Simulation summary

Q: What does r2SCAN with half a core hole give for a hydroxyl's O at interstitial H (charge +1) in InGaZnO4 in the amorphous state (remark: such values missed their lab check; a learned potential made the glass; some sites aren't minima in HSE06; some sites include a lasting rearrangement of the glass)?
A: The O K-edge XAS onset energy averaged over 61 sites (at a cross section of 0.25 Mb, broadened by 1 eV, aligned to the experimental ZnO peak) is 533.69 eV, the oxygen K-edge X-ray absorption threshold, lowest of 61 sites, taken where the cross section reaches 0.25 Mb with 1 eV broadening and calibration against the measured peak of ZnO is 532.25 eV, the upper end of the range of oxygen K-edge onsets across 61 sites (defined at 0.25 Mb, 1 eV spectral broadening, energy axis calibrated with the measured ZnO peak) is 534.78 eV, the site-to-site variation in the oxygen K-edge onset (1σ, 61 sites) is 0.48 eV, the mean E_onset at the O K edge (4 sites bonded to 1 Ga + 1 Zn, threshold 0.25 Mb, broadening 1 eV, calibrated to expt. ZnO peak) is 533.87 eV and the mean E_onset at the O K edge (7 sites bonded to 1 Ga + 2 Zn, threshold 0.25 Mb, broadening 1 eV, calibrated to expt. ZnO peak) is 534.21 eV.